A boron–oxygen defect pair (BSi–ON) in beta-Si₃N₄ (ground-state structure at each charge state q) was studied in HSE06 (remark: the pair may not be bound; not checked against measurements), where its lowest eigenvalue of the elastic dipole tensor in charge state -2, with the Fermi level at the VBM (positive for lattice expansion) equals -17.1 eV, its intermediate principal value of the elastic dipole tensor (positive = expansive) for charge state -2, Fermi level at the VBM equals -12.6 eV and its maximum principal elastic dipole, charge -2, E_F − E_VBM = 0 (positive for expansion) equals 7.7 eV.
Within r²SCAN+rVV10, the reaction Mo(CO)6 → Mo(CO)5* + CO at a full inhibitor layer of (dimethylamino)dimethyl(octyl)silane (bound by SiMe2(nOct)(NMe2) + H* → SiC10H23* + C2H7N; 2.7 per nm²), less one molecule per cell, on amorphous Al2O3 with 7.2 OH per nm² (1.11 nm² cell) (remark: not checked against measurements; an unconfirmed saddle; one patch of a glass that a learned potential made; the slab has a lower form) is found to have a transition-state level, with the zero of energy at the separated reactants of 1.06 eV and an E_a from the adsorbed state of 1.63 eV.
Within ωB97M-V//PBE0-D3(BJ), the gas-phase reaction Hf(OtBu)4 → Hf(OtBu)3 + OtBu (remark: not checked against measurements) is found to have a BDE at 298 K of 503.2 kJ mol⁻¹, a ΔG_rxn at 298 K and 1 bar of 448 kJ mol⁻¹, a ΔG_rxn at 500 K and 1 bar of 407 kJ mol⁻¹ and a ΔG_rxn at 700 K and 1 bar of 366 kJ mol⁻¹.
Within optB88-vdW//r²SCAN+rVV10, the reaction O-H* + HfCp2Me2 → O-Hf(C5H5)Me2* + CpH (HfCp2Me2 = bis(cyclopentadienyl)dimethylhafnium) on TiN(111), with a full layer of O in the places of the next N, and H on one O in three (0.93 nm² cell) (remark: r2SCAN+rVV10 missed its lab check on barriers; a lower path may exist; a structure isn't fully relaxed; crowded by its periodic images; the path was followed in a higher electronic state; the saddle may be that of another motion) is found to have an E_a from the adsorbed state of 1.53 eV and a transition-state level, with the zero of energy at the separated reactants of 0.44 eV.
Within HSE06, one added water molecule (whole or as two hydroxyls) in amorphous InGaZnO4 (cooled at 3 K/ps) (at a site beside a void where it rests at charge 0 as two hydroxyls, with O bonded to Zn at 2.17 Å, In at 2.21 Å, Ga at 2.31 Å, and O bonded to Ga at 1.99 Å, In at 2.15 Å, Fermi level at the conduction band minimum, against water vapour) (remark: a learned potential made the glass; not checked against measurements, and a related check on crystals missed; without dispersion; one site in one model) is found to have a formation energy at charge 0 of -0.80 eV.
Within HSE06, an indium-on-hafnium substitution (InHf) in baddeleyite-type HfO₂ (charge 0, spin 1/2, about C1 symmetry, nucleus: Hf with 7 O at 2.03 to 2.27 Å, 4.68 Å from the atom with the most spin) (remark: a lower, rearranged state exists; the isotropic part lacks core polarization) is found to have a principal component of A(¹⁷⁷Hf) with the smallest absolute value of 6.48 MHz, an intermediate-magnitude principal value of the ¹⁷⁷Hf hyperfine tensor of 6.56 MHz and a hafnium-177 hyperfine interaction tensor eigenvalue farthest from zero of 9.16 MHz.
The reaction Si2H6(g) → Si2H5* + H* (dissociative adsorption) at facing atoms of two dimer rows (bare Si and bare Si) on clean silicon (001) surface with a 2×1 reconstruction (slab model with a 2.36 nm² lateral cell) was studied in RPBE//r²SCAN+rVV10 (remark: not checked against measurements; a state with two lone dangling bonds may have a lower, spin-polarized form), where its energy change on going from the separated reactants to the product equals -1.21 eV.
Within PBEsol, Mn diffusion along the Σ11 (113)[1-10] symmetric tilt grain boundary in fcc Cu (remark: the same calculation in r2SCAN missed its lab check) is found to have a segregation energy relative to the most stable site in bulk Cu (negative = favourable) of -0.07 eV.
the reaction NH2* → NH* + H* on Mo/Si-terminated tetragonal MoSi2(110) was studied in r²SCAN+rVV10//rev-vdW-DF2 (remark: not checked against measurements), where its reaction energy relative to isolated adsorbed species, without coadsorbate interactions equals -0.28 eV.
Within r²SCAN+rVV10, wurtzite-type AlN with strontium substituted on 4.17% and hafnium on 4.17% of the cation sites (stress-free, Al₄₄Sr₂Hf₂N₄₈ SQS supercell, one configuration) is found to have an ECN of N of 3.8 and an average bond length of N of 1.904 angstrom.
Within scalar-relativistic CCSD(T), a neutral Ir atom interacting with a second neutral Ir atom in vacuum (energies in the center-of-mass system, classical scattering by the repulsive branch of the lowest state identified) (remark: not checked against measurements; less sure, as one determinant describes the pair poorly) is found to have a cross section for momentum transfer at an energy of 100 eV of 5.26 Å² and a cross section for momentum transfer at an energy of 300 eV of 3.65 Å².
the gas-phase reaction [Ga(SH)3]2 → 2 Ga(SH)3 was studied in r²SCAN-D4//PBE0-D3(BJ) (remark: not checked against measurements), where its Δ_dissH(298 K) equals 91.0 kJ mol⁻¹.
Within rev-vdW-DF2, the reaction N2H4* → NH2NH* + H* on Mo(110) precovered with 12.5 NH per nm² (1.12 nm² cell) (remark: this method missed its lab check on clean surfaces' barriers; the barrier may be too high, as the path starts above the reactants' lowest state; any barrier to entering the layer is left out) is found to have a saddle-point energy with respect to the gaseous reactant of 0.25 eV.
ZrO₂ in the tetragonal P42/nmc structure with Sc replacing 6.25% of the cations, charge-balanced by vacancies on 1.56% of the O sites (coherent with the (001) plane of the polar phase at 0% biaxial strain, in its own most stable orientation, one SQS supercell (Zr₃₀Sc₂O₆₃)) was studied in r²SCAN (remark: the same calculation in r2SCAN+rVV10 missed its lab check), where its orientationally averaged static dielectric constant, clamped cell equals 57.4, its static κ normal to the film at fixed strain, in-plane fourfold axis equals 74.9, its lowest principal static κ at fixed strain equals 18.9, its second-largest principal static permittivity at constant strain equals 69.7 and its largest principal static relative permittivity ε^S equals 83.6.
Within r²SCAN+rVV10//rev-vdW-DF2, CH₃C(CH₂)OH* → CH₃C(CH)OH* + H* on Ru(10-11) (remark: not checked against measurements) is found to have a reaction energy relative to isolated adsorbed species, without coadsorbate interactions of -0.52 eV.
The initial uptake of bis(ethylcyclopentadienyl)ruthenium after the inhibitor bis(dimethylamino)dimethylsilane (100 Pa; a layer with a one-molecule gap in each cell wherever it stays) on bare Ru(0001) versus amorphous Ta2O5 with 4.7 OH per nm² (precursor at 10 Pa) was studied in transition-state theory on optB88-vdW//r²SCAN+rVV10 (no better than guessing on published processes) (remark: r2SCAN+rVV10 missed its lab check on sticking probabilities; first steps on ideal surfaces, not a film's selectivity; one patch of a glass that a learned potential made; the slab has a lower form; this approach missed its lab check on selectivity; uptake on Ru(0001) may be too high), where its lg of the substrate-to-substrate uptake rate ratio, Ru(0001) divided by Ta₂O₅, T = 150 °C equals 21.2 and its lg of the substrate-to-substrate uptake rate ratio, Ru(0001) divided by Ta₂O₅, T = 250 °C equals 17.1.